DFT results

Q: What does r2SCAN+rVV10 give for Ge5Te6 in C2/m?
A: The compression modulus is 44 GPa.